Calculated properties

monoclinic Ni5Pd [No. 12], ISPIN = 1 / r²SCAN (remark: doubtful: it includes the strain energy of another functional's geometry) / energy relative to the ferromagnetic start: 131.6 meV per Ni atom
tetragonal AuNiPtZn [No. 123], ISPIN = 1 / AM05 (remark: doubtful: it includes the strain energy of another functional's geometry) / energy relative to the ferromagnetic start: -4.15 meV per Ni atom